HSE06 with spin-orbit coupling gives Bi$_{15}$SbO$_{24}$ (P1, #1) a band gap with spin-orbit coupling in HSE06 of 3.09 eV, a spin splitting at the valence edge in HSE06 of 1 meV, a linear coefficient of the valence edge's spin splitting in HSE06 of 0.10 eV Å, a share of Rashba's pattern in the valence edge's spins in HSE06 of 80 %, a share of the valence edge's spins on one axis in HSE06 of 76 % and an overall share of the valence edge's spins on one axis in HSE06 of 76 %. HSE06 with spin-orbit coupling predicts that Zn$_{2}$GaO$_{2}$N (Cmc2$_{1}$, #36) has a band gap with spin-orbit coupling in HSE06 of 2.50 eV, a spin splitting at the valence edge in HSE06 of 0.000 meV, a linear coefficient of the valence edge's spin splitting in HSE06 of 0.12 eV Å, a share of Rashba's pattern in the valence edge's spins in HSE06 of 66 %, a share of the valence edge's spins on one axis in HSE06 of 97 % and an overall share of the valence edge's spins on one axis in HSE06 of 96 %. HSE06 with spin-orbit coupling gives indium(I) fluoride (Pbcm, #57) a band gap with spin-orbit coupling in HSE06 of 0.92 eV, a spin splitting at the valence edge in HSE06 of 0.000 meV, a linear coefficient of the valence edge's spin splitting in HSE06 of 0.00 eV Å, a share of Rashba's pattern in the valence edge's spins in HSE06 of 0.00 %, a spin splitting at the conduction edge in HSE06 of 0.000 meV and a linear coefficient of the conduction edge's spin splitting in HSE06 of 0.00 eV Å. HSE06 with spin-orbit coupling predicts that Ge$_{4}$SiSe$_{6}$ (Cc, #9) has a band gap with spin-orbit coupling in HSE06 of 1.59 eV, a spin splitting at the valence edge in HSE06 of 70 meV, a spin splitting at the conduction edge in HSE06 of 73 meV, a valley splitting of the valence edge in HSE06 of 0.000 meV and an excess of the least direct gap over the band gap with spin-orbit coupling in HSE06 of 0.16 eV. HSE06 with spin-orbit coupling gives ZnInGeAs3 (Cm) a band gap with spin-orbit coupling in HSE06 of 0.24 eV, a spin splitting at the valence edge in HSE06 of 0.000 meV, a linear coefficient of the valence edge's spin splitting in HSE06 of 0.13 eV Å, a share of Rashba's pattern in the valence edge's spins in HSE06 of 77 %, a share of the valence edge's spins on one axis in HSE06 of 72 % and an overall share of the valence edge's spins on one axis in HSE06 of 67 %. HSE06 with spin-orbit coupling gives ordered Ga$_{0.75}$Al$_{0.25}$P (I$\bar{4}$2m, #121) a band gap with spin-orbit coupling in HSE06 of 2.25 eV, a split-off energy of the valence edge in HSE06 of 0.087 eV, a spin splitting at the valence edge in HSE06 of 0.000 meV, a linear coefficient of the valence edge's spin splitting in HSE06 of 0.00 eV Å, a share of Rashba's pattern in the valence edge's spins in HSE06 of 0.00 % and a spin splitting at the conduction edge in HSE06 of 1 meV. HSE06 with spin-orbit coupling gives Cd$_{4}$BeTe$_{5}$ (I$\bar{4}$, #82) a band gap with spin-orbit coupling in HSE06 of 1.68 eV, a split-off energy of the valence edge in HSE06 of 0.952 eV, a spin splitting at the valence edge in HSE06 of 0.000 meV, a linear coefficient of the valence edge's spin splitting in HSE06 of 0.03 eV Å, a share of Rashba's pattern in the valence edge's spins in HSE06 of 0.00 % and a spin splitting at the conduction edge in HSE06 of 0.000 meV. HSE06 with spin-orbit coupling gives ordered CdSe$_{0.2}$S$_{0.8}$ (R3m, #160) a band gap with spin-orbit coupling in HSE06 of 1.59 eV, a spin splitting at the valence edge in HSE06 of 0.000 meV, a linear coefficient of the valence edge's spin splitting in HSE06 of 0.00 eV Å, a share of Rashba's pattern in the valence edge's spins in HSE06 of 0.00 %, a spin splitting at the conduction edge in HSE06 of 0.000 meV and a linear coefficient of the conduction edge's spin splitting in HSE06 of 0.01 eV Å.